Crystal	Symmetry	Method	Remark	Result
MnTe7Se8O32	P1	r²SCAN	the magnetic order is undecided	largest atomic moment 2.39 μB; magnetisation 0.05 T; lead of parallel spins over the best other order 0.0 meV per magnetic atom
TiTa2Nb2(5 1 0) surface	C2/m	r²SCAN	on (510), N next to Ti, H to Nb and Ti	barrier to splitting adsorbed NH3 in r2SCAN 0.41 eV; transition-state energy for splitting NH3 in r2SCAN -0.634 eV
BaNd2ZnO5	I4/mcm	r2SCAN+rVV10	-	depth of the self-trapped hole's level 1.16 eV; hole self-trapping energy 0.35 eV
Zr4N3(3 1 -1) surface	C2/m	RPA, on RPBE's structures	-	adsorption energy of CO in the RPA -3.34 eV